{"formula": "Sr2AuCu", "sg": "Fm-3m", "xc": "GGA-PBEsol", "B_0 [GPa]": 40}
{"formula": "CdZnSe₂", "sg": "P4̄m2, no. 115", "xc": "PBEsol on HSE06 bands + spin-orbit coupling", "remark": "doubtful", "orientation-averaged electron mobility at 300 K [cm2/V·s]": 719.4, "μ_n (⊥ c, T = 300 K) [cm2/V·s]": 722.9, "electron mobility (∥ c, 300 K) [cm2/V·s]": 712.4, "electron mobility μ_n (avg. in strained plane, T = 300 K) [cm2/V·s]": 722.9, "electron mobility μ_e normal to the strain plane at 300 K [cm2/V·s]": 712.4, "one-third of the trace of the hole mobility tensor at 300 K [cm2/V·s]": 63.40}
{"formula": "La2NCl", "sg": "R-3m", "xc": "AM05", "mean atomic volume [Å³/atom]": 21.2}
{"formula": "BaAl₂Sn₂", "sg": "I4/mmm, no. 139", "xc": "rev-vdW-DF2", "density of states within about 0.2 eV of the Fermi energy [states/eV per atom]": 0.317}
{"formula": "Mg₂CdZn₂Se₅", "sg": "R3m, no. 160", "case": "in the unit cell of Mg₂CdZn₂S₅", "xc": "vdW-DF-cx", "calculated smallest valence-to-conduction band gap at the same k-point [eV]": 1.582}
{"formula": "SrCd₂F₆", "sg": "P3̄1m, no. 162", "xc": "GW (G0W0 from HSE06)", "calculated smallest valence-to-conduction band gap at the same k-point [eV]": 8.399}
{"formula": "Nb9Fe2Ru", "sg": "C2/m", "case": "+1% biaxial strain in the (001) plane", "xc": "LDA (VWN)", "density of states within about 0.4 eV of the Fermi energy [states/eV per atom]": 0.848}
{"formula": "Zn₃Ru", "sg": "P6₃/mmc, no. 194", "xc": "MACE-MPA-0 (machine-learned potential)", "shear modulus (VRH average) [GPa]": 48.14, "Young's modulus E in the Hill approximation [GPa]": 129.2, "single-crystal elastic constant C11 [GPa]": 208.7, "single-crystal elastic constant C12 [GPa]": 111.6, "single-crystal elastic constant C13 [GPa]": 90.62, "single-crystal elastic constant C33 [GPa]": 221.2}
{"formula": "ZrS2Br2", "sg": "C2/m", "xc": "HSE06+D3", "lowest ω_opt(Γ) (< 0 if imaginary) [cm-1]": 57.78}
{"formula": "Cu₂NiCo", "sg": "P4/mmm, no. 123", "xc": "DFT-LDA", "mean atomic volume [Å³/atom]": 10.5}
{"formula": "Mg₅STe₄", "sg": "I4̄m2, no. 119", "xc": "r2SCAN50", "calculated smallest valence-to-conduction band gap at the same k-point [eV]": 5.326}
{"formula": "MnGa2S4", "sg": "I-4", "xc": "EV93", "maximum site-projected spin moment [Bohr magnetons]": 4.325}
{"formula": "CuVO₃", "sg": "Cmcm, no. 63", "xc": "GGA-PBEsol", "density of states within about 0.2 eV of the Fermi energy [states/eV per atom]": 0.297}
{"formula": "GaAl₂P₃", "sg": "P3m1, no. 156", "case": "uniaxial strain ∥ [0001]: +2%", "xc": "GGA-PBEsol", "lowest ω_opt(Γ) (< 0 if imaginary) [cm-1]": 81.43, "average lattice thermal conductivity at 300 K [W/m-K]": 42.41, "300 K lattice thermal conductivity (LTC) transverse to the c axis [W/m-K]": 48.30, "lattice thermal conductivity κ_L along c at 300 K [W/m-K]": 30.64, "average lattice thermal conductivity of the isotopically pure crystal at 300 K [W/m-K]": 43.39}
{"formula": "LiYPdSi", "sg": "F4̄3m, no. 216", "xc": "GGA-PBEsol", "average electron effective mass [m0]": 0.48}
{"formula": "Cd2Mg2S3Se", "sg": "Pmm2", "case": "at 2 GPa", "xc": "GGA-PBEsol", "remark": "without LO-TO splitting", "ω_max(Γ) [cm-1]": 376}
{"formula": "HfTaS₂Se₂", "sg": "P2/m, no. 10", "xc": "r2SCAN+D3(BJ)", "mean atomic volume [Å³/atom]": 22.1}
{"formula": "TiTaN", "sg": "P4/nmm, no. 129", "xc": "GGA-PBEsol", "remark": "doubtful", "bare c-axis plasma frequency ω_p,c [eV]": 2.850}
{"formula": "MgTiRuIr", "sg": "F4̄3m, no. 216", "case": "(111)-plane biaxial strain: +2%", "xc": "OFR2", "density of states within about 0.2 eV of the Fermi energy [states/eV per atom]": 0.698, "⟨v_F⟩ [10⁵ m/s]": 4.420, "elastic strain energy [meV/atom]": 11.26, "mean biaxial stress (tension positive) [GPa]": 6.456}
{"formula": "Mg2AgGaTe4", "sg": "I-42m", "xc": "DFT-LDA", "average electron effective mass [m0]": 0.12}
{"formula": "LaNiRuSn₂", "sg": "I4̄m2, no. 119", "xc": "HSE", "lowest ω_opt(Γ) (< 0 if imaginary) [cm-1]": 84.15}
{"formula": "In₂Al₃N₅", "sg": "R3̄m, no. 166", "case": "at p = 2.5 GPa", "xc": "r²SCAN", "relative change in volume ΔV/V_0 [%]": -1.039}
{"formula": "ZrWNb₂N₄", "sg": "P3m1, no. 156", "xc": "MACE-MPA-0 (machine-learned potential)", "lowest ω_opt(Γ) (< 0 if imaginary) [cm-1]": 80.24}
{"formula": "LiZrPdGa", "sg": "F4̄3m, no. 216", "xc": "PET-OMAD-S (machine-learned potential)", "remark": "without LO-TO splitting", "ω_max(Γ) [cm-1]": 391}